DFT results

A defect pair of gallium-site scandium and gallium-site manganese (Sc_Ga–Mn_Ga) in wurtzite GaN (charge 0, spin 2, about Cs symmetry, nucleus: Ga with 4 N at 1.92 to 1.95 Å, 3.22 Å from the atom with the most spin, mean of 2 alike) was studied in HSE06 (remark: the isotropic part lacks core polarization), where its ⁶⁹Ga A-tensor eigenvalue of least magnitude equals 13.8 MHz, its middle principal value of A(⁶⁹Ga) by magnitude equals 14.7 MHz and its principal value of A(⁶⁹Ga) with the greatest magnitude equals 17.3 MHz.
the reaction Al(N(CH3)2)(dmap)* → Al(dmap)* + N(CH3)2* on Al-terminated NiAl(100) (dmap: 1-dimethylamino-2-propoxide) was studied in RPBE//rev-vdW-DF2 (remark: this method puts whole depositions too far uphill), where its reaction energy at infinite separation of the adsorbed species equals -0.37 eV.
Within LAK on r2SCAN geometries, a Zn atom (bonded to 4 O; 2.58 Å from the defect) at an O vacancy holding two H (charge +2; as one H on metal and a hydroxyl; the missing O was bonded to 1 Ga and 3 Zn; nearest metals Ga at 1.8 Å, Zn at 1.9 Å, Zn at 2.5 Å, Ga at 3.2 Å and Zn at 3.2 Å) in Ga-Zn-O in the amorphous phase (Ga:Zn at. ratio 1:5) (remark: such values missed their lab check; a learned potential made the glass) is found to have a ⁶⁷Zn C_Q of 17.3 MHz.
Within PW6B95-D3(BJ)//ωB97X-D3(BJ), the vapor-phase conversion of ZrCl₄ to Zr(CH₃N(CH₃)NH)Cl₃ by protonolysis with (CH₃)₂NNH₂ (byproduct HCl) (remark: the same calculation in ωB97M-V missed its lab check on transition metals' reaction enthalpies) is found to have a 298 K reaction enthalpy of 8.9 kJ mol⁻¹.
Within DD-r2SCAN + one-dimensional multiphonon theory with HSE06 coupling, oxygen-site arsenic (As_O) in wurtzite ZnO (spin-polarized, total moment 2 μB at charge state +1 and 1 μB at charge state 0) (remark: the carrier changes its orbital on the way; from an extrapolated curve; depends on where the coupling is taken; such values missed their lab check badly, and real capture can be far faster) is found to have a direct multiphonon hole capture cross-section at 300 K, charge state 0 of 1.3e-19 cm².
Within HSE06-D3(BJ)//r2SCAN+rVV10, the etch step (*O)SiF3 + HF(g) + H2O(g) → *OH + H2O(g) + SiF4(g) (HF breaking the last Si-O back bond, with H2O as the proton's relay; once the site has reacted with 2 HF) on α-cristobalite SiO2(101) with 4.9 single silanols per nm² (1.63 nm² cell) (remark: not checked against measurements) is found to have a joint adsorption energy of both molecules prior to reaction, with negative values for bound states of -1.28 eV, an energy of reaction between the separated reactants and the separated products of -0.03 eV, a lowest reaction energy found among the sites, separated reactants to separated products of -0.11 eV, a reaction energy with products still adsorbed, relative to the separated reactants of -0.96 eV and a combined desorption energy of the two gas-phase products of 0.94 eV.
diamond(100)-(2×1), with one H on each dimer atom, after replacing 1.0 H per nm² by Br (1.01 nm² cell) was studied in rev-vdW-DF2//r2SCAN+rVV10 (remark: r2SCAN+rVV10 missed its lab check on level shifts), where its vacuum level shift relative to the unmodified surface, referenced to the electrostatic potential deep in the slab equals 0.43 eV.
Within r²SCAN, Cl at a vacancy trap site in Au (Fm3̄m) (Cl adjacent to 12 Au, relative to the vacancy-free host and Cl₂ gas) (remark: not checked against measurements) is found to have a heat of solution without zero-point correction of 0.96 eV and a ZPE-corrected solution energy of 0.97 eV.
The V_Ti–Br complex in TiAl (P4/mmm) (Br with 4 Ti and 8 Al neighbors) was studied in r²SCAN (remark: run without spin, though r2SCAN would give the crystal moments; rough, from a coarse k-mesh), where its trace of the relaxation volume tensor equals 5.5 Å³.
CH₃OH* → CH₂OH* + H* on EtCp-precovered Ir(111) (1.9 EtCp/nm²) (slab area 1.61 × 10⁻¹⁴ cm² per cell) was studied in rev-vdW-DF2 (remark: this method missed its lab check on clean surfaces' barriers), where its barrier height from the adsorbed reactant to the transition state equals 0.73 eV and its reverse barrier referenced to the products adsorbed separately equals 0.75 eV.
Within transition-state theory on ωB97M-V//r2SCAN+rVV10, the ligand transfer Cl* + Zn(C2H5)2 → C2H5* + ZnCl(C2H5), which hands C2H5 to a top Zn atom (originally bonded to 4 Cl) on exposed (100) plane of delta-phase ZnCl₂ (periodic surface cell, 1.82 nm² in area) (remark: r2SCAN+rVV10 missed its lab check on barriers; a lower path may exist; the products lie above the transition state; the saddle may be that of another motion) is found to have a log10 k (k in s⁻¹) at 150 °C, starting from the adsorbed state of 2.2, a log10 k (k in s⁻¹) at 250 °C, starting from the adsorbed state of 4.1 and a log10 k (k in s⁻¹) at 350 °C, starting from the adsorbed state of 5.4.
initially bare Nb(110), after adsorbing 6.5 H per nm² (0.92 nm² cell) was studied in r2SCAN+rVV10 (remark: this method missed its lab check on level shifts), where its work function equals 4.51 eV and its Δφ vs. the unmodified surface equals -0.18 eV.
A neutral Al atom on In's site in bare InAs(111)B surface in its (2×2) phase (slab model with a 1.92 nm² lateral cell) was studied in r2SCAN+rVV10 (remark: this method missed its lab check), where its segregation energy from the sixth atomic layer to the second atomic layer, negative if favourable equals -0.07 eV and its layer-6-to-layer-4 segregation energy, negative values favour segregation equals 0.09 eV.
Within ωB97M-V/SMD//B3LYP-D4, HF₂⁻ attack on a SiH₂(GeH₃)-GeH₃ cluster representing SiGe with Si–Ge bond rupture in aqueous medium (explicit solvation by 6 further H2O, 1 mol dm⁻³ etchant, by an associative mechanism) (remark: this method missed its lab check; no saddle was found, so a constrained structure stands in for it) is found to have a ΔG(isolated reactants → transition state 2) for cleavage of the Si–Ge bond at 25 °C of 84.2 kJ mol⁻¹ and a Gibbs free energy of TS3 (Si–F bond formation with H transfer) relative to the separated reactants at 25 °C of 86.7 kJ mol⁻¹.
An In atom (bonded to 5 O and 1 H; to 5 O without the defect; 1.89 Å from the defect) at interstitial H (charge -1; as H on metal; nearest metals Zn at 1.8 Å, In at 1.9 Å, In at 2.3 Å, Zn at 2.8 Å and Zn at 3.2 Å) in In-Zn-O in the amorphous phase (In:Zn at. ratio 1:2) was studied in HSE06 on r2SCAN geometries (remark: such values missed their lab check, which had only other elements; a learned potential made the glass; usually not the lowest form at this charge; includes a lasting rearrangement of the glass), where its ¹¹⁵In quadrupolar coupling constant C_Q equals 254 MHz.
Within PBE0-D3(BJ) on r2SCAN+rVV10 geometries, one Kr atom in amorphous La₂Si₂O₇ network (at one cell's bottleneck, in a ring of 5 La and 5 O atoms, centred 1.63 Å from the nearest atom of the undisturbed glass, closest contact Kr to O 2.67 Å) (remark: not checked against measurements; a learned potential made the glass; bonds of the glass change; a lower path may be missing; the top is approximate, as no saddle converged) is found to have a permeation energy barrier ΔE_perm (top of the easiest pathway through the glass, with the free gas as zero) of 3.46 eV and a migration barrier from the lowest-energy site to the highest saddle point on the most favorable path through the glass of 3.45 eV.